Simulation summary

crystal & case & functional & remark & result \\
\hline
regular Hf atom (as a self-trapping site) near the interface of amorphous HfO2 on amorphous SiO2 & layer: amorphous HfO$_2$, distance from interface 2: 0.9 Å, bonded atoms: 5 O & DFT-HSE06 & one site in one model & net spin moment of the cell at charge 0 0.00 μB \\
substitutional C on an O site with added H near the amorphous HfO$_2$/amorphous InGaZnO$_4$ interface & depth in a-InGaZnO$_4$ = 1.0 Å, relative to interface 2 & DFT-HSE06 & one site in one model; the passivant doesn't stay bonded at the defect & net spin moment of the cell at charge +6 1 μB; max. Hirshfeld spin per atom (C, q = +6) 0.50 μB \\
O vacancy with added NH near the interface of nitrided SiO2 on the polar faces of 4H-SiC & d = 0.9 Å into nitrided a-SiO$_2$, interface 1 (4H-SiC Si face, (0001)) & DFT-HSE06 & one site in one model; the passivant doesn't stay bonded at the defect; its rebonding leaves an atom further out short of a bond & net spin moment of the cell at charge +2 0.00 μB \\
V_Ga–2H near the a-Al$_2$O$_3$/a-InGaZnO$_4$ interface & depth in a-InGaZnO$_4$ = 2.2 Å, relative to interface 1 & DFT-HSE06 & one site in one model & net spin moment of the cell at charge +1 0.00 μB \\
hydrogen interstitial (H_i) in the vicinity of the bixbyite In$_2$O$_3$(001)–amorphous Al$_2$O$_3$ interface & interface 1, 2.1 Å deep in bixbyite In$_2$O$_3$, binds 1 O when in charge state +1 and 1 In when in charge state -1 & DFT-HSE06 & one site in one model; its depth differs with its charge & net spin moment of the cell at charge +1 0.00 μB; shortest interatomic distance from the H atom to a bonded neighbour, O, charge state +1 0.976 angstrom; IAO atomic charge of H for the defect in charge state +1 0.36 e \\
an O vacancy with added OH near the interface of SiO2 on Si(001) (model 2) & 0.8 Å into the Si from interface 1 & DFT-HSE06 & one site in one model & net spin moment of the cell at charge -1 0.00 μB \\